Calculated properties

When Si (Fd-3m) with O on 1.56% of the Si sites (7.7×10²⁰ cm⁻³) (periodic array of neutral dopants, at the undoped r2SCAN lattice, site symmetry mm2) is calculated with DFT (r2SCAN) (remark: not checked against measurements), the mean O nearest-neighbour bond length is 2.381 angstrom, the shortest distance from O to an atom in its first coordination shell is 1.693 angstrom, the longest bond length around O is 3.069 angstrom, the O displacement from the substitutional site is 1.04 angstrom, the avg. NN bond length of the replaced host atom (undoped) is 2.357 angstrom and the computed ΔEg from dopant-induced strain only is -0.014 eV.